First-principles data

When ScSb (rock salt, Fm-3m) at ambient pressure is measured, a = 5.85 Å. PBEsol predicts that rock-salt ScSb (Fm-3m) (at 1.5 GPa) has an a-axis length of 5.770 angstrom, a mass density of 5.763 g/cm³, a nearest-neighbor distance averaged over all atoms of 2.885 angstrom, a minimum distance from Sc to its nearest neighbors of 2.885 angstrom, a maximum first-shell bond length around scandium of 2.885 angstrom and a volume change of -1.985 %. Measurements on Rb2Se (Fm-3m) find a = 8.01 Å (cubic) and a density of 3.22 g/cm³ (cubic, 298 K). r2SCAN gives antifluorite Rb2Se (Fm-3m) an a-axis length of 8.052 angstrom, a mass density of 3.179 g/cm³ and a nearest-neighbor distance averaged over all atoms of 3.487 angstrom.